Calculated properties

[PBEsol on HSE06 geometries] rutile germania (P4₂/mnm, No. 136), substitutional Si impurity at the Ge site next to a missing O atom (Si_Ge–v_O), charge +1, spin 1/2, about C2v symmetry, nucleus: Ge with 5 O at 1.83 to 1.90 Å, with the most spin, mean of 2 alike (remark: this charge is never the stable one): e²qQ/h of ⁷³Ge = 16.2 MHz, ∫(ρ↑ − ρ↓) dV over the atom's Voronoi cell = 0.202 electrons
[r2SCAN ΔSCF on r2SCAN+rVV10 geometries] bare C54-TiSi2(001), C atom (bonded to 3 H and C, and to Ti of the surface) of intact adsorbed Ta(NtBu)(NEt2)3, coverage 0.64 per nm² (remark: its lab check passed, but had no case like this; the thin slab distorts; the surface is metastable, as it has a lower form; partly dissociated, with a bond stretched by over 18%; at best metastable, as a reacted form is lower; a bond of the surface opens): C 1s core-level binding energy (CLBE, Fermi-level reference, aligned to one measured peak) = 285.08 eV